## SrAl2HfO6 [Imm2]
AM05 results
mean electron effective mass: 1.12 electron masses

## ScN [P63/mmc], +3.38% shear deformation between [0001] and [1-100]
vdW-DF-cx results
mean electron effective mass: 0.34 electron masses

## B1 LaN
PBEsol results
shear modulus (Hill average): 69.69 GPa
Young's modulus (Hill average): 177.2 GPa
elastic constant C11: 220.9 GPa
elastic constant C12: 83.39 GPa
elastic constant C44: 70.32 GPa
Poisson's ratio (Hill average): 0.272

## Zr3GeO8 [Pmmm]
r2SCAN results
theoretical band gap: 1.93 eV